Simulation summary

Crystal; Symmetry; System; Functional; Remark; Result
Mg2Pt6B; P4/mmm; -; MVS; -; density of states within about 0.4 eV of the Fermi level 0.464 states/eV per atom
francium magnesium sulfide Fr2MgS2; Ibam; Sb atom occupying a S lattice site (SbS), 1/12 substitution; r²SCAN; -; "computed widest gap near the Fermi level 1.422 eV; computed gap between filled and empty levels 0.673 eV"
orthorhombic LaYO3; Pnma; Ca atom occupying an Y lattice site (CaY), 1/8 substitution; DD-PBE0; -; net spin moment of the cell 1 μB
CoPt5 intermetallic; Cmmm; (010) surface plane, 5.8 Å thick; r²SCAN; doubtful; spin polarisation near the Fermi level -8.25 %